DFT results

Sn substituting for In in YInAlGaO6 (R3) (1 in 4) was studied in TPSS, where its max. atomic spin moment ms equals 0.328 μB.